DFT results

## SrCaNCl (R3m)
r2SCAN results
energy per atom referenced to the P63mc structure: -4.96 meV per atom

## barium oxide (BaO) (P63/mmc, #194)
vdW-DF3-opt1 results
energy per atom referenced to the P63mc structure: -53.30 meV per atom

## 2H-silicon carbide, starting prototype: wurtzite
TPSS results
remark: doubtful: it includes the strain energy of another functional's geometry
energy per atom referenced to the P63mc structure: 3.51 meV per atom

## CaAuAs (P-62m, #189)
HSE06 results
remark: doubtful: it includes the strain energy of another functional's geometry
energy per atom referenced to the P63mc structure: 57.06 meV per atom